First-principles data

RPBE gives the Σ59 (553)[1-10] symmetric tilt grain boundary in rock-salt TaC (remark: not checked against measurements) a grain boundary energy per unit area of 2.014 J/m^2.
PBE0-D3(BJ)//ωB97X-D3(BJ) predicts that electron-impact cracking of HfHCl$_3$ gas to HfCl$_3$⁺ + H + 2e⁻ (remark: not checked against measurements) has a 0 K thermochemical threshold energy of 10.88 eV.